With r2SCAN+U, we obtain for Ni2FeCrO5 (C2/m) a B0 of 188 GPa. With DFT-r2SCAN, we obtain for MgCuAl4 (Cmcm) an average volume per atom of 16.7 A^3/atom.